First-principles data

Crystal; System; Functional; Remark; Initial-state O 1s core-level shift (CLS) from the mean O binding energy in the defect-free film [eV]; Initial-state contribution to the O 1s binding energy shift, referenced to the same atom with no defect present [eV]
low-density a-InGaZnO4 (ρ = 5.24 g/cm³); "O atom (bonded to 2 Ga and 1 Zn; 3.94 Å from the defect) at an O vacancy (charge +2; the missing O was bonded to 2 Ga and 1 Zn; nearest metals Ga at 2.3 Å, Ga at 2.8 Å, Zn at 3.4 Å and In at 4.0 Å)"; r2SCAN meta-GGA; "not checked against measurements; a learned potential made the glass; without the cell's charged background, about 0.2 eV higher per unit of positive charge; with the core hole its sign may differ"; 0.04; -0.12